We ran DFT (PBEsol) on Sr4SO3 [No. 215] and found that its volume is 24.3 Å³/atom.

We ran GW (G₀W₀@r²SCAN) on Ga2B3N5 [No. 8] (+1.5% biaxial strain in the (010) plane, other dimensions held) and found that its calculated smallest direct gap is 5.043 eV.

We ran PET-OMat-S (machine-learned potential) on InCu2TlCl6 [No. 148] (-2.25% uniaxial strain along [11-20]) and found that its volume is 28.7 Å³/atom.

We ran SOGGA on BiAlS [No. 36] (-3% biaxial strain in the (001) plane) and found that its density of states within about 0.2 eV of the Fermi level is 0.134 states/eV per atom and its mean in-plane stress, positive in tension is -3.281 GPa.

When WTiMoS6 [P3m1] is calculated with r²SCAN+rVV10, the energy of formation is -1.15 eV/atom.

We ran HSE06 hybrid DFT on Ge2Sn3ZnO6 [No. 99] (at 1 GPa) and found that its calculated smallest direct gap is 1.654 eV and its hole mass (harmonic mean over directions) is 1.506 m_e.

When scheelite-type ReRbO4 (+2% biaxial strain in the (100) plane) is calculated with evGW@r²SCAN, the calculated band gap is 8.43 eV.

When Zn3MgCd2S6 [No. 6] is calculated with r2SCAN meta-GGA, the energy of formation is -1.00 eV/atom.

When Bi3SbSe2Te4 [Pm] (+2% biaxial strain in the (010) plane, other dimensions held) is calculated with r²SCAN50, the calculated band gap is 2.37 eV.

We ran HSE06 hybrid DFT on LiIrSi2O6 [R3] and found that its elastic Debye temperature is 635.5 K.

We ran HSE06 hybrid DFT on Al3Ni2Ru [No. 164] (+1.5% biaxial strain in the (11-20) plane) and found that its volume is 12.5 Å³/atom.

We ran r2SCAN meta-GGA on CuSnO2 [No. 11] and found that its density of states within about 0.2 eV of the Fermi level is 0.437 states/eV per atom.